First-principles data

PtGaAl (R-3m)
functional: r2SCAN
calculated density: 9.36 g cm⁻³
formation energy ΔEcp relative to the most competing phases: 4 meV per atom
cohesive energy: 4.84 eV/atom
Fermi-level density of states: 0.36 per eV per atom

Fe4N5Zr (P3m1)
functional: r2SCAN
E_f: -0.48 eV/atom

Bi2Cs2InNa (Ibam)
functional: PBE
cell volume per atom: 43.2 A^3/atom

BeRe3Si2Ti3 (P-62m)
functional: PBE
cell volume per atom: 13.9 A^3/atom

Ba2BiInSe5 (Cmc21)
functional: r²SCAN+rVV10
shear modulus of elasticity: 21 GPa
tensile modulus: 54 GPa

Li4Au3 (I-43d)
functional: PBE
magnetic moment per atom: 0.00 μ_B/atom

β-strontium disilicide
functional: r2SCAN
computed band gap: 0.00 eV
measured: SrSi2 (SrSi2 type, P4332): band gap = 0.04 eV (thermal gap from carrier density at 180-300 K, Hall carrier density)

ZrSnSe3 (Pnma), gap: HSE06, wavelength: 589, thickness: 500
functional: r²SCAN+rVV10 with independent particles and HSE06's gap
variation of the optical absorption onset with polarisation: 0.55 eV
abs. coeff. (589 nm): 13.29 per μm
theoretical maximum solar cell efficiency for a film 500 nm thick: 25.7 %
electronic contribution to the relative permittivity at the independent-particle level: 10.07

vanadium(III) fluoride (VF3) (R-3c)
functional: r2SCAN
magnetic moment per atom: 0.50 μ_B/atom

U3MnSb5 (P63/mcm)
functional: PBE
calculated density: 10.39 g cm⁻³
formation energy ΔEcp relative to the most competing phases: -8 meV per atom
cohesive energy: 4.27 eV/atom
Fermi-level density of states: 1.81 per eV per atom

Hf2Zn3Zr2 (P6/mmm)
functional: r2SCAN
magnetic moment per atom: 0.00 μ_B/atom

Cs2LiLaSb2 (Ibam)
functional: r2SCAN
magnetic moment per atom: 0.00 μ_B/atom

BaNiO3Rb (P2_1/m)
functional: r²SCAN+U
E_f: -1.76 eV/atom

matlockite-type calcium hydride chloride
functional: AFQMC on cohesion (against r²SCAN)
cohesive energy correction ΔE_coh from AFQMC: -0.06 eV/atom

Gd2YbTlN (P4/mmm)
functional: r2SCAN
calculated density: 10.30 g cm⁻³
formation energy ΔEcp relative to the most competing phases: -41 meV per atom
cohesive energy: 4.42 eV/atom
Fermi-level density of states: 0.64 per eV per atom

BeGeMn (P4/nmm)
functional: r2SCAN
E_f: -0.01 eV/atom

cesium hexafluoroaurate (CsAuF6) (R-3)
functional: r2SCAN
magnetic moment per atom: 0.00 μ_B/atom

Fe2Mo3O12 (Pbcn)
functional: r²SCAN+U
cell volume per atom: 16.6 A^3/atom

strontium copper tungstate (Sr2CuWO6) (I4/m)
functional: HSE06
computed direct band gap: 3.52 eV

Co3O9Sr4 (Cm)
functional: r²SCAN+U
cell volume per atom: 12.7 A^3/atom

cyanogen chloride (CNCl) (Pmmn)
functional: r²SCAN+rVV10
magnetic moment per atom: 0.00 μ_B/atom

Ag3KS2 (P-3m1)
functional: r2SCAN
calculated density: 4.31 g cm⁻³
formation energy ΔEcp relative to the most competing phases: 31 meV per atom
cohesive energy: 3.04 eV/atom

Co2HCl3 (P6322)
functional: r²SCAN+U
magnetic moment per atom: 0.00 μ_B/atom

Ca2N3P (Cmc2_1)
functional: r2SCAN
calculated density: 3.08 g cm⁻³
formation energy ΔEcp relative to the most competing phases: 99 meV per atom
cohesive energy: 4.88 eV/atom